Computed values

With transition-state theory on rev-vdW-DF2//r2SCAN+rVV10, we obtain for the reaction [C4H9S]* + ZrCp(NMe2)3 → NMe2* + [C4H9S]Zr(C5H5)(NMe2)2 (ZrCp(NMe2)3 = (cyclopentadienyl)tris(dimethylamido)zirconium) at a full inhibitor layer of butanethiol (bound by BuSH → C4H9S* + ½ H2; 5.6 per nm²), less one molecule per cell, on TiN (100), bare (10 Pa gas pressure, 1.78 nm² cell) (remark: not checked against measurements; from a constrained structure, not a true saddle; the reference layer relaxed to a lower form; with estimated vibrations) a log10 of the reactive sticking probability at 250 °C of -54.1.